Task: estimate the rSCAN result for Zr4CN3 (Pm-3m, no. 221).
Answer: density of states N(E) averaged over approximately E_F ± 0.2 eV 0.279 states/eV per atom